Simulation summary

When Ba₂MgPd₄As₃ (P4̄m2) is calculated with r2SCAN, the mean atomic volume is 21.2 A^3/atom.
When NbVIr₂ (P4/mmm) is calculated with r2SCAN, the mean atomic volume is 14.8 A^3/atom.
When AgZnGaSe3 (Cm) is calculated with r²SCAN+rVV10, the mean atomic volume is 23.8 A^3/atom.
When Y2Ag3AuAl4 (P-4m2) is calculated with r2SCAN, the mean atomic volume is 19.7 A^3/atom.
We ran r2SCAN on Sc₂FeNiGa₄ (Amm2) and found that its mean atomic volume is 15.7 A^3/atom.
We ran r²SCAN+rVV10 on C₂₄H₁₈Cl₂N₂PdS₂ (P1̄) and found that its mean atomic volume is 10.9 A^3/atom.
We ran r²SCAN+rVV10 on C₁₉H₁₈N₂O (P1̄) and found that its mean atomic volume is 9.0 A^3/atom.
When Sr₃AlSi₃ (C2/m) is calculated with r2SCAN, the mean atomic volume is 26.2 A^3/atom.
When Ba3MgGa (Cmcm) is calculated with r²SCAN+rVV10, the mean atomic volume is 41.5 A^3/atom.
We ran r2SCAN on Co₃Al (Cmcm) and found that its mean atomic volume is 11.4 A^3/atom.
We ran r2SCAN on LiPa₂O₅ (C2/c) and found that its mean atomic volume is 11.9 A^3/atom.
When C₁₄H₁₂N₄O₂S (P1̄) is calculated with r²SCAN+rVV10, the mean atomic volume is 9.9 A^3/atom.